First-principles data

## cubic Mo (molybdenum) (Im-3m), Nb substituting for Mo at the unstable stacking fault for 1/2[1-11] slip on (110)
DFT-r2SCAN results
niobium Bader net charge at the nearest site to the fault plane: 0.66 e
nearest-neighbour distance of Nb at the site closest to the fault plane: 2.75 angstrom
net atomic charge of Nb from Bader analysis, far from the fault: 0.69 e
shortest bond length of Nb in the bulk-like region away from the fault: 2.748 angstrom
V_rel (far from the fault): 2.0 Å^3

## transition state of the gas-phase reaction MoO2Br2 + Si(OH)(OSiH3)3 → MoO2(OSi(OSiH3)3)Br + HBr, singlet path; second reactant: a molecular model of a lone silanol; surface modeled: silica
ωB97X-D3(BJ) results
magnitude of the imaginary wavenumber: 652 cm⁻¹
Hirshfeld charge of the first reactant fragment: 0.05 e

## Co at the Σ5 (310)[001] symmetric tilt grain boundary in fcc Cu, substituting for Cu, 4.95 solute atoms per nm²
PBEsol + Landauer transport results
remark: the same calculation in r2SCAN missed its lab check on pure metals' clean boundaries; the functionals differ widely on the added resistance; what a magnetic solute adds depends strongly on the functional
spin-up resistance-area product: 0.370 fΩ m²
spin-resolved specific resistance (spin down): 1.87 fΩ m²

## polar o-phase (Pca21) Hf0.5Zr0.5O2 (011) film with 8 layers of metal ions and vacuum on both sides, polar axis c, Hf and Zr in alternate planes, with 1 × (O replaced by N on the positive face and H⁺ added on the negative face) per 37 Å² cell
HSE06 on r2SCAN+rVV10 geometries results
remark: not checked against measurements; sensitive to the arrangement of H; the k-mesh can miss a band edge
surface ionization energy at the positive end of the polarization: 6.57 eV
IP on the negative side of the polarization: 6.24 eV
electron affinity χ of the positively poled surface: 1.75 eV
depth of the conduction band minimum below the vacuum level of the negative polar face: 1.42 eV
calculated electronic band gap (counting any surface states): 4.8 eV

## amorphous In-Ga-Zn oxide (In:Ga:Zn = 3:2:1), O atom (bonded to 4 In; 3.96 Å from the defect) at an O vacancy holding one H (charge -1; as H on metal; the missing O was bonded to 2 In, 1 Ga and 1 Zn; nearest metals Ga at 2.1 Å, In at 2.1 Å, Zn at 2.4 Å, In at 2.5 Å and In at 3.6 Å)
DFT-r2SCAN results
remark: such values missed their lab check; a learned potential made the glass; metals trap two of the electrons, and in HSE06 such forms are almost never as stable as charge +1; includes a lasting rearrangement of the glass
¹⁷O quadrupole coupling C_Q (eQV_zz/h): -2.13 MHz
asymmetry parameter η of the electric field gradient tensor: 0.73

## amorphous SiO2 with 4.1 OH per 100 Å² of surface, reaction O-H* + MoOF4 → O-MoOF3* + HF at a full inhibitor layer of acetic acid (bound by AcOH + OH* → C2H3O2* + H2O; 3.4 per nm²), less one molecule per cell,, 1.45 nm² surface unit cell, gas-phase pressure of 10 Pa
transition-state theory on r2SCAN+rVV10 results
remark: not checked against measurements; one patch of a glass that a learned potential made; the slab has a lower form; with estimated vibrations
log10 of the prefactor of the reaction from the adsorbed state in s⁻¹ at 400 °C: 13.2
log10 of the rate constant from the adsorbed state in s⁻¹ at 400 °C: 4.7

## the gas-phase ion-pair formation e⁻ + Mo(CO)2(PMe3) → Mo(CO)2⁻ + PMe3⁺ + e⁻
ωB97M-V//ωB97X-D3(BJ) results
remark: not checked against measurements
thermodynamic energy threshold E_thr at 0 K: 8.99 eV

## substitutional Pt atom in the top layer of Ru(10-10)
BEEF-vdW on rescaled rev-vdW-DF2 geometries results
remark: the same calculation in rev-vdW-DF2 missed its lab check on pure metals
Pt_Ru defect formation energy with chemical potentials from solid Pt and solid Ru: -0.73 eV
E_seg (vs. equivalent site 4.6 Å deep, negative when this site is preferred): -0.71 eV

## bare Rh(111) surface, Cl atom (bonded to 3 Rh of the surface; one of 2 alike) of reacted Si2Cl6 (split into 2 × Cl2Si (on Rh) and 2 × Cl (on Rh)), adsorbed at a surface density of 1.01 × 10¹⁴ per cm²
RPBE ΔSCF on r2SCAN+rVV10 geometries results
remark: not checked against measurements; other products may be lower
Cl 2p3/2 binding energy plus the adsorbate-free surface's work function minus the 2p3/2 binding energy of Cl bonded to Si in gaseous Si2Cl6: -2.82 eV

## gaseous Ru(CO)2, name: dicarbonylruthenium
ωB97M-V without VV10//ωB97X-D3(BJ) results
electric dipole moment: 4.46 D

## amorphous ternary oxide containing indium and zinc in a mole ratio of 2 to 1, In atom (neighbours O at 2.15, 2.16, 2.18, 2.19 and 2.24 Å; nearest metal Zn at 3.00 Å; 3.81 Å from the defect) at an O vacancy (charge +1; the missing O was bonded to 3 In and 1 Zn; nearest metals In at 1.8 Å, In at 2.2 Å, Zn at 2.2 Å, In at 2.8 Å and In at 3.6 Å)
HSE06 on r2SCAN geometries results
remark: not checked against measurements; a learned potential made the glass; it may ionize in a larger cell; this method's Ga and In couplings were 30 to 70% too small in two measured radicals; the isotropic part lacks core polarization; this form is never the stable one in HSE06
¹¹⁵In isotropic hyperfine coupling constant: 74.3 MHz
¹¹⁵In hyperfine coupling tensor principal component (smallest in magnitude): 73.0 MHz
intermediate-magnitude principal value of the ¹¹⁵In hyperfine tensor: 73.5 MHz
principal hyperfine parameter Aii of ¹¹⁵In (largest in magnitude): 76.5 MHz

## reaction cyclo[CH(SiH)CHCHCHCH]* → cyclo[CH(Si)CHCHCHCH]* + H* on Ni/Si-terminated NiSi(010) (axes b < a < c)
optB88-vdW//rev-vdW-DF2 results
remark: the same calculation in rev-vdW-DF2 missed its lab check
activation energy from the adsorbed reactant: 0.71 eV

## amorphous oxide with a metal composition of In:Ga:Zn = 2:1:2, O atom (bonded to 2 In and 2 Zn; 2.72 Å from the defect) at an O vacancy (charge +2; the missing O was bonded to 2 In, 1 Ga and 1 Zn; nearest metals Ga at 2.1 Å, Zn at 2.4 Å, In at 2.4 Å, In at 2.6 Å and Ga at 3.2 Å)
LAK on r2SCAN geometries results
remark: such values missed their lab check; a learned potential made the glass
¹⁷O quadrupole coupling C_Q (eQV_zz/h): -2.20 MHz

## amorphous silicon oxycarbide with 9% C and no H (modelled as Si42C10O64), one CO molecule, at one cell's bottleneck, in a ring of 9 Si and 9 O atoms, centred 2.43 Å from the nearest atom of the undisturbed glass, closest contact C to O 2.55 Å
transition-state theory on r2SCAN+rVV10 results
remark: not checked against measurements; the glass is a bond-switching model; for the intact gas, which may also react with the glass; uncertain by an order of magnitude or more; a real film may be far more permeable
log10 permeability coefficient (mol m⁻¹ s⁻¹ Pa⁻¹) for that cell at 25 °C, dilute gas: -19.6
log10 permeability coefficient (mol m⁻¹ s⁻¹ Pa⁻¹) for that cell at 200 °C, dilute gas: -18.0
log10 permeability coefficient (mol m⁻¹ s⁻¹ Pa⁻¹) for that cell at 400 °C, dilute gas: -17.2
log10 permeability coefficient (mol m⁻¹ s⁻¹ Pa⁻¹) for that cell at 900 °C, dilute gas: -16.2

## CO* on β-Ga2O3(010) fluorinated with 2.9 on-top and 8.7 bridging F per nm², molecularly adsorbed at 0.73 per nm²
r2SCAN+rVV10 results
remark: the surface is metastable, as it has a lower form
minimum C-Ga distance between adsorbate C and surface Ga: 2.16 angstrom
largest change in C-O bond length on adsorption: -0.009 angstrom

## Sn on B's site in free-standing monolayer h-BN
DFT-HSE06 results
remark: the conduction band edge is a weakly bound state; such values missed their lab check
trap depth Ec − Et (+/0): 6.02 eV
trap depth Ec − Et (0/-): 3.12 eV

## 2H-MoS2 (P63/mmc), Cl on S's site next to interstitial H, 2H polytype, at the measured lattice, charge 0, Cs symmetry, local vibrational mode: the 5th highest of 5, mostly of atoms other than the defect's H, in a phonon gap
DFT-r2SCAN results
kinetic energy distribution (KED) fraction for one chlorine atom 1.86 Å from the defect's hydrogen: 0.62
kinetic energy distribution (KED) fraction for one molybdenum atom 1.62 Å from the defect's hydrogen: 0.07

## the reaction SiH2N(CH3)2* → N(CH3)2* + SiH2* on W(110)
r2SCAN+rVV10//rev-vdW-DF2 results
remark: the same calculation in rev-vdW-DF2 missed its lab check
activation energy from the adsorbed reactant: 0.39 eV

## trigonal Ta2N (ditantalum nitride) (P-31m), chlorine trapped by the tantalum vacancy
DFT-r2SCAN results
remark: not checked against measurements; the lowest interstitial has a host atom off its site, which may take a high barrier to reach
common logarithm of the vacancy content per matrix atom that puts half of the Cl in Cl–vacancy complexes at 100 °C: -65.5
common logarithm of the vacancy content per matrix atom that puts half of the Cl in Cl–vacancy complexes at 400 °C: -36.6
common logarithm of the vacancy content per matrix atom that puts half of the Cl in Cl–vacancy complexes at 800 °C: -23.2

## protonolysis reaction TaF5(g) + HCOOH(g) → Ta(HCOO)F4(g) + HF(g)
ωB97X-D3(BJ) results
first reactant's reacting Ta–F bond length: 1.85 angstrom
Mayer's bond order for the reacting tantalum-fluorine bond in the first-listed reactant: 1.07
q_Hirshfeld(Ta) in the first reactant: 1.04 e
R_H–O (reacting bond in reactant 2): 0.97 angstrom
H–O Mayer bond order in the second reactant (reacting bond): 0.95

## amorphous Ga-Zn oxide (Ga:Zn = 1:2), Ga atom (neighbours O at 1.85, 1.93, 1.97 and 1.99 Å; H at 1.95 Å; nearest metal Zn at 2.90 Å; 1.95 Å from the defect) at interstitial H (charge 0; as H on metal; nearest metals Zn at 1.7 Å, Ga at 1.9 Å, Ga at 2.7 Å, Zn at 2.9 Å and Ga at 2.9 Å)
DFT-r2SCAN results
remark: a learned potential made the glass; the structure isn't a minimum in HSE06; this method's Ga and In couplings were 30 to 70% too small in two measured radicals; the isotropic part lacks core polarization; this form is never the stable one in HSE06
⁶⁹Ga isotropic HFC constant: -107 MHz
principal hyperfine parameter Aii(⁶⁹Ga), smallest by absolute value: -96.0 MHz
⁶⁹Ga hyperfine principal value (intermediate in magnitude): -111 MHz
principal ⁶⁹Ga HFCC (largest in magnitude): -115 MHz

## gas-phase dissociation HfCp(NH2)3 → Hf(NH2)3 + Cp
B2GP-PLYP-D3(BJ)//ωB97X-D3(BJ) results
remark: not checked against measurements
dissociation energy at 0 K: 4.50 eV

## lone gold atom on a free-standing one-layer 1H-MoS2 membrane with a small pore of two neighbouring missing S columns
r2SCAN+rVV10 results
remark: not checked against measurements; leaving the opening costs more
barrier to cross the sheet from its landing position: 2.31 eV

## low-density a-InGaZnO4 (ρ = 4.75 g/cm³), Ga atom (bonded to 4 O; to 5 O without the defect; 3.73 Å from the defect) at interstitial H (charge +1; as a hydroxyl; nearest metals Ga at 2.5 Å, In at 2.8 Å, In at 2.9 Å, In at 3.0 Å and In at 3.0 Å)
HSE06 on r2SCAN geometries results
remark: such values missed their lab check; a learned potential made the glass; includes a lasting rearrangement of the glass
C_Q(⁷¹Ga): -14.7 MHz